Calculated properties

r2SCAN predicts that tetragonal MgSc$_2$Ir (110) (P4/mmm) (d$_{slab}$ = 13.2 Å) has a work function Φ of 3.57 eV.
HSE06 gives the (100) surface of Ba2Sc2Sb2P (I4/mmm) (4.9 Å film) a work function Φ of 2.12 eV.
HISS gives orthorhombic Pd$_2$NiTe$_2$ (110) (Ibam) (d$_{slab}$ = 10.9 Å) a work function Φ of 4.80 eV.
HISS predicts that tetragonal SrAgCu (100) (I-4m2) (d$_{slab}$ = 4.3 Å) has a work function Φ of 3.26 eV.
SG4 gives a (100) film of CaMgPd (thickness ~14 Å, Cd replacing the outermost Mg atoms) a work function Φ of 3.79 eV.
PBEsol gives a (001) film of ThN (thickness ~13 Å, Ti replacing the outermost Th atoms) a work function Φ of 3.60 eV.
HISS gives tetragonal YCu$_4$P$_2$ (001) (P4$_2$/mnm) (d$_{slab}$ = 5.6 Å) a work function Φ of 4.12 eV.
r2SCAN predicts that a (10-10) film of LaNi$_2$Ga (roughly 11 angstroms thick, using the ordered phase's crystallographic axes, outermost lanthanum atoms replaced by yttrium) has a work function Φ of 3.69 eV.
LDA predicts that a (110) film of Rb$_2$MnCu$_2$Te$_4$ (roughly 8 angstroms thick, using the ordered phase's crystallographic axes, outermost tellurium atoms replaced by sulfur) has a work function Φ of 4.17 eV.
HSE06 predicts that monoclinic RuCu$_5$ (100) (C2/m) (d$_{slab}$ = 15.4 Å) has a work function Φ of 4.63 eV.
HISS gives tetragonal TaPt$_8$ (001) (I4/mmm) (d$_{slab}$ = 3.9 Å) a work function Φ of 5.48 eV.
PBEsol predicts that rhombohedral Pd (0001) (R-3m) (d$_{slab}$ = 20.4 Å) has a work function Φ of 5.42 eV. Experimentally, Pd (fcc, Fm-3m) has a work function of 5.12 eV.
r2SCAN predicts that a (110) film of MgPd2Cu (about 11 Å thick) has a work function Φ of 4.28 eV.
r2SCAN+rVV10 gives a (0001) film of Ag$_3$Sn (thickness: approx. 7 Å) a work function Φ of 4.57 eV.
r2SCAN gives monoclinic Ca$_2$Pd$_2$Ge (100) (C2/c) (d$_{slab}$ = 9.4 Å) a work function Φ of 2.94 eV.
PBEsol gives the (100) surface of BaPt2GeBi (P21/m) (14.3 Å film) a work function Φ of 3.69 eV.